DFT results

Measurements on unstrained SnO2 (rutile, P42/mnm) find a band gap of 3.5 eV.
Q: What does HSE06@PBE give for cassiterite (tin dioxide) (under uniaxial strain of -0.5% in the [001] direction)?
A: The theoretical band gap is 2.76 eV.